Calculated properties

compound  symmetry  system  theory  remark  E_surf [J/m²]  expt.
alpha-GeTe  R3m  (11-20) surface, 12.5 Å film  LDA+SOC  doubtful: it includes the strain energy of another functional's geometry  0.42  -
wurtzite MgO  P63mc  (11-20) surface, 6.6 Å film  vdW-DF-C09  doubtful: it includes the strain energy of another functional's geometry  1.71  MgO (Fm-3m): surface energy = 1.2 J/m² (298 K)